First-principles data

We ran PBEsol on antimony replacing tellurium (SbTe) (site 2 of 3) in Mg2Cd3Se2Te3 [Cm] (1 out of 9) (remark: doubtful) and found that its substitutional energy is 1.7 eV. We ran r2SCAN+rVV10 on Ni substituting for Mn in LaMnO3 [Pnma] (1 in 8) and found that its substitutional energy is 1.8 eV. When the (11-20) surface of V4C3 [R-3m] (5.8 Å film) is calculated with LDA, the WF is 4.0 eV. We ran LDA on selenium replacing tin (SeSn) in 2H-tin disulfide (1 out of 9) and found that its calculated largest eigenvalue gap in the neighborhood of the Fermi level is 1.395 eV and its calculated gap between the highest occupied and lowest unoccupied levels is 1.395 eV. In experiments on undoped SnS2 (berndtite, P-3m1), the band gap is 2.1 eV. We ran HSE06 on boron replacing carbon (BC) (next to 6 Ti) in HfTiGaC [P-3m1] (1 out of 8) and found that its mean density of states in a window of roughly ±0.4 eV centred on EF is 0.288 states/eV per atom. We ran HSE06+D3(BJ) on Ta6S11Br [P31m] (dopants close together) (remark: doubtful: it includes the strain energy of another functional's geometry) and found that its defect–defect interaction energy (negative if attractive) is 0.074 eV. When the NaHgF3 (11-20) surface [R3c] (11.7 Å thick) is calculated with MS0 (remark: doubtful: it includes the strain energy of another functional's geometry), the surface energy σ is 0.3 J m-2. We ran r2SCAN+rVV10 on RuNi4 [I4/m] and found that its mean density of states in a window of roughly ±0.4 eV centred on EF is 1.473 states/eV per atom. We ran r2SCAN on the In2HfO5 (001) surface [Cmcm] (16.1 Å thick) and found that its surface energy σ is 1.2 J m-2. We ran PBEsol on double perovskite Ba2CoReO6 (remark: not the ground state) and found that its largest atomic spin magnetic moment is 2.263 μ_B. We ran SevenNet-l3i5 (machine-learned potential) on the Bi2InO4F (010) surface [C2/m] (3.4 Å thick) and found that its surface energy σ is 0.4 J m-2. We ran PET-OMat-S (machine-learned potential) on AuAgS4 [P2/c] and found that its V/N is 22 Å3/atom. When MnRu2As [Fm-3m] is calculated with r2SCAN, the V/N is 14 Å3/atom. We ran r2SCANh on BaFeTeO6 [P312] and found that its calculated gap between the highest occupied and lowest unoccupied levels is 2.160 eV and its largest atomic spin magnetic moment is 1.889 μ_B. We ran r2SCAN on the V2CoPd (110) surface [P4/mmm] (3.7 Å thick) and found that its surface energy σ is 2.5 J m-2. We ran r2SCAN on silicon replacing gallium (SiGa) (site 3 of 3) in Ga3Al4N7 [Cm] (1 out of 6) and found that its substitutional energy is 0.7 eV.